Calculated properties

Within PET-MAD-S 1.6 (machine-learned potential), In4NPSb2 (space group P3m1) (remark: without LO-TO splitting) is found to have a top zone-centre optical mode of 520 cm^-1.